DFT results

Calculations on SnZr3 [Cmcm] with PBEsol, quasi-harmonic to first order yield an orientationally averaged linear TEC α at room temperature (GGA-PBEsol) of 8.4 ppm/K, a PBEsol mean coefficient of linear thermal expansion (CLTE) between 300 and 1000 K of 8.7 ppm/K, a PBEsol Grüneisen parameter γ at room temperature of 1.42 and a PBEsol thermal pressure coefficient at room temperature of 2.70 MPa/K.
With r²SCAN+rVV10, we obtain for CaS2Sn [I41/amd] a volume of 24 Å3/atom.
With r²SCAN, we obtain for Na2O3Pd2 [Imm2] a calculated density of 4.97 g cm⁻³, a ΔE vs. competing phases of 146 meV/atom and an E_coh of 3.63 eV per atom.
Calculations on Bi3O6Sc [R-3] with r²SCAN yield a volume of 16 Å3/atom.
With r²SCAN, we obtain for KLaO2 [R-3m] a calculated density of 4.69 g cm⁻³, a ΔE vs. competing phases of -112 meV/atom and an E_coh of 5.48 eV per atom. Measurements on KLaO2 (R-3m) find a density of 4.68 g/cm³ (α-NaFeO2 type, powder, directly measured, not X-ray density).
With r²SCAN, we obtain for Ba2IrRh3 [R-3m] a volume of 20 Å3/atom.
Calculations on CdPbPt [F-43m] with r²SCAN yield a calculated density of 12.13 g cm⁻³, a ΔE vs. competing phases of 6 meV/atom and a DOS(EF) of 0.36 per eV per atom.
With HSE06+D3, we obtain for ClF2Sb [Cm] a computed VBM–CBM gap of 5.6 eV.
Calculations on AlFrO4Si [F-43m] with HSE yield a ΔEf of -2.8 eV per atom.
With r²SCAN+rVV10, we obtain for AlBNa2S4 [I-4] a ΔEf of -1.1 eV per atom.
With HSE, we obtain for CsInS2 [C2/c] a computed VBM–CBM gap of 3.4 eV.
With r²SCAN, we obtain for Zn2SnO4 (dizinc stannate) [Pbam] a calculated density of 6.44 g cm⁻³, a ΔE vs. competing phases of 36 meV/atom and an E_coh of 4.21 eV per atom. When Zn2SnO4 (spinel, Fd-3m) is measured, the density is 6.393 g/cm³ (X-ray density).